Computed values

## ZnBeO$_{2}$ [I$\bar{4}$2d], (110) surface, 6.1 Å thick film
HSE06@PBE results
calculated band gap: 4.4 eV

## WTa$_{2}$Si$_{6}$ [C222]
DFT (PBE) results
lattice constant a: 4.738 Å
lattice constant b: 8.293 Å
lattice constant c: 6.558 Å
density: 9.205 g/cm³
mean distance to the nearest neighbour: 2.563 Å
shortest distance between two atoms: 2.547 Å

## IrRu2NiGe2 [P-4m2], (001) surface, 12.5 Å film
MACE-MPA-0 (machine-learned potential) results
surface energy: 1.6 J/m2

## NiCoSi$_{2}$ [Pmm2], (110) surface, 8.6 Å thick film
DFT-LDA results
remark: doubtful: it includes the strain energy of another functional's geometry
surface energy: 1.6 J/m2

## A15 SnNb$_{3}$, Pb$_\text{Sn}$ center, 1/8 substitution
DFT (PBEsol) results
remark: doubtful
density of states within about 0.4 eV of the Fermi level: 1.049 states/eV per atom

## Zn$_{3}$SnMg$_{2}$S$_{3}$Se$_{3}$ [P31m]
DFT (PBE) results
volume: 25 Å³/atom

## MoTi$_{3}$N$_{2}$ [Imm2], (010) surface, 8.3 Å thick film
r2SCAN meta-GGA results
density of states within about 0.2 eV of the Fermi level: 0.806 states/eV per atom

## Sn$_{4}$Au$_{4}$Sc$_{3}$Lu [P$\bar{4}$3m]
PET-OMAD-S (machine-learned potential) results
volume: 22 Å³/atom

## Al$_{4}$GaInP$_{4}$As$_{2}$ [C2]
HSE06 hybrid DFT results
remark: doubtful: it includes the strain energy of another functional's geometry
energy of mixing from GaAl2P2As and InAl2P2As in the Imm2 structure: 1.390 meV/atom

## rutile VO$_{2}$
DFT (PBE) results
density of states within about 0.2 eV of the Fermi level: 0.509 states/eV per atom
spin polarisation near the Fermi level: 96.34 %
largest spin moment on one atom: 0.833 μB

## Ti$_{4}$HfN$_{5}$ [R$\bar{3}$m], C$_\text{N}$ center (site 3 of 3), 6.67% C doping
DFT (PBEsol) results
density of states within about 0.4 eV of the Fermi level: 0.381 states/eV per atom

## SnGeSeTe [R3m], (11-20) surface, 8.5 Å film
DFT (PBE) results
surface energy: 0.2 J/m2